{"formula": "W6PCl17", "sg": "Imm2", "xc": "r2SCAN+rVV10", "remark": "doubtful: a missing or small moment may come from starting with too little spin, or none", "calculated largest gap near EF [eV]": 0.370, "calculated highest occupied to lowest unoccupied eigenvalue gap [eV]": 0.000}
{"formula": "ordered PtS0.5Se1.5", "case": "2D sheet", "xc": "HSE06 hybrid DFT", "calculated largest gap near EF [eV]": 1.990, "calculated highest occupied to lowest unoccupied eigenvalue gap [eV]": 1.990}
{"formula": "Cd4HfSnO8", "sg": "P2/m", "case": "neutral O vacancy (next to 4 Cd and 1 Sn), 28-atom cell", "xc": "LC-ωPBE", "calculated largest gap near EF [eV]": 5.942, "calculated highest occupied to lowest unoccupied eigenvalue gap [eV]": 5.942}
{"formula": "Cd3MgO6Zn2", "sg": "No. 8", "xc": "HSE06 hybrid DFT", "calculated largest gap near EF [eV]": 1.818, "calculated highest occupied to lowest unoccupied eigenvalue gap [eV]": 1.818}